Simulation summary

compound & symmetry & system & functional & remark & result \\
\hline
Nb$_7$Cu & I4/mmm & - & PBEsol & - & cell volume per atom 17 Å³ per atom \\
ZrCuGe & P4/nmm & - & N12 & - & cell volume per atom 16 Å³ per atom \\
Cd$_5$ZnSTe$_5$ & P3m1 & - & HSE06 & - & calculated smallest valence-to-conduction band gap at the same k-point 1.160 eV; hole effective mass (harmonic mean over directions) 0.291 mₑ \\
Ca2VO4 & Pbam & spins alternating (010) planes & rMS-RPBEl & doubtful: it includes the strain energy of another functional's geometry & ΔE with respect to the FM-initialized state 0.30 meV per V atom \\